Simulation summary

DFT-r2SCAN run on BaRhAs2 [#42] finished: arsenic 4p occupation number per atom = 3.8, normalized first moment of the occupied As 4p projected density of states about EF = -3.40 eV
DFT-r2SCAN run on Ag3Mn(IO3)6 [#2] finished: silver 4d occupation number per atom = 9.9, band center ε_4d − E_VBM of occupied Ag states = -1.15 eV, manganese 3d occupation number per atom = 4.9, band center ε_3d − E_VBM of occupied Mn states = -2.93 eV, iodine 5p occupation number per atom = 2.2, band center ε_5p − E_VBM of occupied I states = -5.96 eV
r2SCAN+rVV10 run on ZrTe2I2 [#12] finished: zirconium 4d occupation number per atom = 2.9, tellurium 5s occupation number per atom = 1.9, band center ε_5s − E_VBM of occupied Te states = -10.88 eV, tellurium 5p occupation number per atom = 4.1, band center ε_5p − E_VBM of occupied Te states = -2.52 eV, iodine 5p occupation number per atom = 5.3
r2SCAN+rVV10 run on Ba2GaSe4 [#14] finished: barium 5p occupation number per atom = 6.0, band center ε_5p − E_VBM of occupied Ba states = -12.45 eV, gallium 4s occupation number per atom = 1.0, band center ε_4s − E_VBM of occupied Ga states = -7.14 eV, gallium 4p occupation number per atom = 1.8, selenium 4p occupation number per atom = 4.9
r2SCAN+U run on NiTa2O6 [#136] finished: nickel 3d occupation number per atom = 8.2, band center ε_3d − E_VBM of occupied Ni states = -2.40 eV, tantalum 5d occupation number per atom = 2.3, band center ε_5d − E_VBM of occupied Ta states = -4.10 eV, oxygen 2p occupation number per atom = 5.0, band center ε_2p − E_VBM of occupied O states = -2.77 eV
DFT-r2SCAN run on ScIrGa4 [Cmcm] finished: gallium 4p occupation number per atom = 2.1, normalized first moment of the occupied Ga 4p projected density of states about EF = -3.88 eV
DFT-r2SCAN run on RhHf3S6 [R-3] finished: rhodium 4d occupation number per atom = 8.1, normalized first moment of the occupied Rh 4d projected density of states about EF = -2.71 eV, hafnium 5d occupation number per atom = 2.8, sulfur 3p occupation number per atom = 4.5, normalized first moment of the occupied S 3p projected density of states about EF = -4.47 eV
DFT-r2SCAN run on NiV2Se4 [#12] finished: nickel 3d occupation number per atom = 8.6, normalized first moment of the occupied Ni 3d projected density of states about EF = -2.75 eV, vanadium 3d occupation number per atom = 3.8, normalized first moment of the occupied V 3d projected density of states about EF = -1.93 eV, selenium 4p occupation number per atom = 4.6, normalized first moment of the occupied Se 4p projected density of states about EF = -3.51 eV
DFT-r2SCAN run on YCu2Au4 [I4/mmm] finished: yttrium 4d occupation number per atom = 2.1, normalized first moment of the occupied Y 4d projected density of states about EF = -3.33 eV, copper 3d occupation number per atom = 9.8, normalized first moment of the occupied Cu 3d projected density of states about EF = -2.33 eV, gold 5d occupation number per atom = 9.7, normalized first moment of the occupied Au 5d projected density of states about EF = -4.84 eV
DFT-r2SCAN run on Co6Al5Ge [Cmmm] finished: germanium 4p occupation number per atom = 2.9, normalized first moment of the occupied Ge 4p projected density of states about EF = -5.13 eV
DFT-r2SCAN run on La6Si2Bi [#71] finished: bismuth 6s occupation number per atom = 1.6, normalized first moment of the occupied Bi 6s projected density of states about EF = -10.97 eV, bismuth 6p occupation number per atom = 3.6, normalized first moment of the occupied Bi 6p projected density of states about EF = -2.60 eV
DFT-r2SCAN run on CaYCu2Ge2 [#164] finished: yttrium 4d occupation number per atom = 2.0, normalized first moment of the occupied Y 4d projected density of states about EF = -2.39 eV, copper 3d occupation number per atom = 9.7, normalized first moment of the occupied Cu 3d projected density of states about EF = -3.06 eV, germanium 4s occupation number per atom = 1.5, normalized first moment of the occupied Ge 4s projected density of states about EF = -8.43 eV
DFT-r2SCAN run on Ba3B6O11(OH)2 [#7] finished: oxygen 2p occupation number per atom = 5.0, band center ε_2p − E_VBM of occupied O states = -2.97 eV
DFT-r2SCAN run on CuGa4Al [I4/mcm] finished: aluminum 3p occupation number per atom = 2.1, normalized first moment of the occupied Al 3p projected density of states about EF = -4.84 eV
DFT-r2SCAN run on Y2Rh2In3 [#12] finished: indium 5p occupation number per atom = 2.2, normalized first moment of the occupied In 5p projected density of states about EF = -2.97 eV
DFT-r2SCAN run on Sr3Ni2Rh7 [#166] finished: nickel 3d occupation number per atom = 8.8, normalized first moment of the occupied Ni 3d projected density of states about EF = -1.89 eV, rhodium 4d occupation number per atom = 8.5, normalized first moment of the occupied Rh 4d projected density of states about EF = -2.16 eV
r2SCAN+U run on K3SrNp2O9 [P3m1] finished: oxygen 2p occupation number per atom = 4.7, band center ε_2p − E_VBM of occupied O states = -1.80 eV
DFT-r2SCAN run on Y6PtSe2S3 [#12] finished: yttrium 4d occupation number per atom = 2.1, platinum 5d occupation number per atom = 8.9, normalized first moment of the occupied Pt 5d projected density of states about EF = -3.73 eV, selenium 4p occupation number per atom = 4.6, normalized first moment of the occupied Se 4p projected density of states about EF = -4.93 eV, sulfur 3p occupation number per atom = 4.7
DFT-r2SCAN run on CaLa3Ir2 [Ibam] finished: lanthanum 5d occupation number per atom = 2.2, normalized first moment of the occupied La 5d projected density of states about EF = -2.06 eV, lanthanum 4f occupation number per atom = 0.2, normalized first moment of the occupied La 4f projected density of states about EF = -2.21 eV, iridium 5d occupation number per atom = 8.1, normalized first moment of the occupied Ir 5d projected density of states about EF = -2.49 eV
DFT-r2SCAN run on Ti2Zn5Al [#55] finished: titanium 3d occupation number per atom = 3.4, normalized first moment of the occupied Ti 3d projected density of states about EF = -1.24 eV, zinc 3d occupation number per atom = 9.9, normalized first moment of the occupied Zn 3d projected density of states about EF = -7.24 eV, aluminum 3p occupation number per atom = 3.0, normalized first moment of the occupied Al 3p projected density of states about EF = -3.27 eV
r2SCAN+rVV10 run on La4AsSeS2 [#10] finished: lanthanum 5d occupation number per atom = 2.0, lanthanum 4f occupation number per atom = 0.2, normalized first moment of the occupied La 4f projected density of states about EF = -2.40 eV, arsenic 4s occupation number per atom = 1.4, normalized first moment of the occupied As 4s projected density of states about EF = -10.62 eV, arsenic 4p occupation number per atom = 3.7
r2SCAN+rVV10 run on YbIn2Se4 [#66] finished: ytterbium 5d occupation number per atom = 1.4, ytterbium 4f occupation number per atom = 13.9, band center ε_4f − E_VBM of occupied Yb states = -0.05 eV, indium 5s occupation number per atom = 1.0, band center ε_5s − E_VBM of occupied In states = -7.11 eV, indium 5p occupation number per atom = 1.5
r2SCAN+U run on BaV2O5 [#59] finished: barium 5p occupation number per atom = 5.9, band center ε_5p − E_VBM of occupied Ba states = -11.98 eV, vanadium 3d occupation number per atom = 3.0, band center ε_3d − E_VBM of occupied V states = -3.66 eV, oxygen 2p occupation number per atom = 4.9, band center ε_2p − E_VBM of occupied O states = -4.02 eV
r2SCAN+U run on Fe3Sb(PO4)4 [Pm] finished: phosphorus 3p occupation number per atom = 1.0, normalized first moment of the occupied P 3p projected density of states about EF = -7.26 eV, oxygen 2p occupation number per atom = 5.0, normalized first moment of the occupied O 2p projected density of states about EF = -5.14 eV
DFT-r2SCAN run on TiCoIrGe [#119] finished: germanium 4s occupation number per atom = 1.4, normalized first moment of the occupied Ge 4s projected density of states about EF = -10.49 eV, germanium 4p occupation number per atom = 3.1, normalized first moment of the occupied Ge 4p projected density of states about EF = -4.97 eV
DFT-r2SCAN run on Ti5FeRu4 [#123] finished: titanium 3d occupation number per atom = 2.8, normalized first moment of the occupied Ti 3d projected density of states about EF = -2.55 eV, iron 3d occupation number per atom = 6.9, normalized first moment of the occupied Fe 3d projected density of states about EF = -1.89 eV, ruthenium 4d occupation number per atom = 7.4, normalized first moment of the occupied Ru 4d projected density of states about EF = -2.96 eV
DFT-r2SCAN run on BaPd5Bi2 [Immm] finished: barium 5p occupation number per atom = 6.0, normalized first moment of the occupied Ba 5p projected density of states about EF = -13.54 eV, palladium 4d occupation number per atom = 9.4, normalized first moment of the occupied Pd 4d projected density of states about EF = -2.62 eV, bismuth 6s occupation number per atom = 1.7, normalized first moment of the occupied Bi 6s projected density of states about EF = -11.36 eV
r2SCAN+rVV10 run on C7H6BNO3 [#14] finished: carbon 2p occupation number per atom = 2.8, band center ε_2p − E_VBM of occupied C states = -4.34 eV, hydrogen 1s occupation number per atom = 0.6, band center ε_1s − E_VBM of occupied H states = -5.85 eV, boron 2p occupation number per atom = 1.3, band center ε_2p − E_VBM of occupied B states = -4.96 eV
r2SCAN+U run on Li3Cr2VO6 [#12] finished: chromium 3d occupation number per atom = 4.1, band center ε_3d − E_VBM of occupied Cr states = -2.99 eV, vanadium 3d occupation number per atom = 3.2, band center ε_3d − E_VBM of occupied V states = -2.46 eV, oxygen 2p occupation number per atom = 5.1, band center ε_2p − E_VBM of occupied O states = -4.28 eV
r2SCAN+rVV10 run on Ca3SbP [#8] finished: antimony 5s occupation number per atom = 1.8, band center ε_5s − E_VBM of occupied Sb states = -8.31 eV, antimony 5p occupation number per atom = 5.0, band center ε_5p − E_VBM of occupied Sb states = -1.39 eV, phosphorus 3p occupation number per atom = 5.0, band center ε_3p − E_VBM of occupied P states = -1.60 eV
r2SCAN+rVV10 run on Tl2HgPaBr6 [#1] finished: thallium 6s occupation number per atom = 1.9, band center ε_6s − E_VBM of occupied Tl states = -5.29 eV, thallium 6p occupation number per atom = 0.9, mercury 5d occupation number per atom = 10, band center ε_5d − E_VBM of occupied Hg states = -5.94 eV, protactinium 6d occupation number per atom = 2.2
DFT-r2SCAN run on TlIn2F4 [#1] finished: indium 5p occupation number per atom = 0.8, band center ε_5p − E_VBM of occupied In states = -3.96 eV, fluorine 2p occupation number per atom = 5.6, band center ε_2p − E_VBM of occupied F states = -4.74 eV